Computed values

compound  space group  case  functional  result  expt.
NaCl-type lanthanum monotelluride  -  -  LDA  elastic stiffness c44 7.72 GPa; polycrystalline Poisson's ratio ν (Hill average) 0.337  -
rutile stannic oxide  P4_2/mnm  +4.5% (001) biaxial strain  r2SCAN+D3(BJ)  computed min. direct gap 1.341 eV  SnO2 (P42/mnm): band gap 3.5 eV (n-type electrode)